bare m-HfO2(-111) surface, surface Hf atom (bonded to 6 O, and to F of the adsorbate; 1.3 Å below the adsorbate-free surface's top heavy atom) beside reacted HF (split into F (on Hf) and H (on O)), 0.76 nm⁻² coverage by HSE06 ΔSCF on r2SCAN+rVV10 geometries (remark: its lab check passed, but had no case like this; its calibration, in a metal, may not carry over; other products may be lower; less sure for a transition metal in a compound) -> Hf 4f7/2 XPS binding energy referred to the vacuum level of the surface before adsorption and calibrated to a single measured peak 21.51 eV